Simulation summary

r2SCAN run on monoclinic HfO2 in P21/c, Be on Hf's site, net spin 1 μB at charge -1 and 0 μB at charge -2 (remark: it has rearranged away from the named sites; one charge is never the lowest (negative U); from an extrapolated curve; such values missed their lab check) finished: structural relaxation energy of the q = -1 state from the atomic positions of the q = -2 state = 0.99 eV, Huang–Rhys factor S for relaxation in charge state -1 from the geometry of charge state -2 = 33
r²SCAN+rVV10 run on a free-standing (100) film of 6 cation layers cut from polar orthorhombic (Pca21) ZrO2, polar axis c, 1×2 cell, bare, doped with 2 N for O and 1 O vacancy per 51 Å² cell, dopants in the second cation layer (remark: not checked against measurements; the doped film is only metastable) finished: energy to dissolve nitrogen, consuming NH3 and producing H2O = 3.120 eV per N, change in vacuum-level discontinuity on dopant incorporation (surface near the dopants minus remote surface) = 0.18 eV